crystal	system	theory	remark	¹⁷O C_Q [MHz]
InGaZnO4 quenched into the amorphous state at 270 K ps⁻¹	O atom (bonded to 3 Ga at 1.82 to 2.09 Å), non-defective cell, melt-quench realization 3	r2SCAN with semicore states	such values missed their lab check; a learned potential made the glass	5.15